First-principles data

MgNbIr<sub>2</sub> (space group I4/mmm, #139) was studied in r2SCAN meta-GGA, where its Nb 4d orbital occupancy per atom equals 4.2, its occupied Nb 4d band center relative to the Fermi level equals -3.65 eV, its Ir 5d orbital occupancy per atom equals 8.1 and its occupied Ir 5d band center relative to the Fermi level equals -3.38 eV.
Within r2SCAN+U+rVV10, CsMgTiBr<sub>6</sub> (space group C2, #5) is found to have a conduction-band effective mass 4° off the bc-plane normal of 4.7 m_e and a m<sub>e</sub>* (4° from [001]) of 41 m_e.
Within r2SCAN with spin–orbit coupling, La2ThSe5 (space group Pnma) is found to have a spin-orbit-induced spin splitting in the valence band of 0.00 meV, a coefficient α of the SOC-induced valence-band spin splitting of 0.00 eV Å, a CB spin splitting of 0.00 meV and a k-linear conduction-band spin-splitting coefficient of 0.00 eV Å.
Within r2SCAN meta-GGA, La2W2C3 (space group C2/m) is found to have a lightness in the CIE L*a*b* color space of 72, a CIELAB a* of 4, a CIELAB b* of 3 and a chroma in the CIE L*a*b* colour space of 5.